First-principles data

With PBEsol, we obtain for Al3Ni2Co3Ti2 in P4mm (remark: doubtful: the run may have ended in a false, metastable or unconverged electronic or spin state) a R at 589 nm of 50.30 %, a real part of the complex refractive index at 589 nm of 3.126 and an extinction coefficient at 589 nm of 2.852.

Calculations on ZrBiLaCaO6 in R3 (lattice parameters set to SrLaBiZrO6 values) with HSE06+BSE yield a R at 589 nm of 14.54 % and a real part of the complex refractive index at 589 nm of 2.232.

With PBEsol, we obtain for magnesium metasilicate post-perovskite in Cmcm ((001) biaxial strain, ε = -3%) a R at 589 nm of 8.887 %, a real part of the complex refractive index at 589 nm of 1.849, an extinction coefficient at 589 nm of 0.000, a real part of the complex refractive index at 193 nm of 2.094 and an extinction coefficient at 193 nm of 0.089. When unstrained MgSiO3 (enstatite) is measured, the refractive index is 1.65 (approximate average index).

With PBEsol, we obtain for SrP3 in C2/m (pressure: 2 GPa) a R at 589 nm of 40.61 %, a real part of the complex refractive index at 589 nm of 4.179, an extinction coefficient at 589 nm of 1.151, a real part of the complex refractive index at 193 nm of 1.761 and an extinction coefficient at 193 nm of 2.502.